According to r²SCAN, BiCuO5As (P-1) has a gap slope with pressure of -83.5 meV/GPa, a calculated gap slope with log volume of 3.41 eV, a calculated least direct gap slope with log volume of 3.86 eV, a log moment slope with log volume of 0.00 and a hydrostatic bulk modulus of 40.8 GPa. At the r²SCAN level, Al5RuY (P4/mmm) shows a mean Bader charge (Y) of 1.36 e, a mean Bader charge (Ru) of -4.64 e and a mean Bader charge (Al) of 0.66 e. According to r²SCAN+rVV10, K5O2Cl2 (C2/m) has a net magnetic moment of 0.11 μB/atom. According to r²SCAN, AuPd9Zr2 (P4/mmm) has a states at the Fermi level of 0.29 per eV per atom.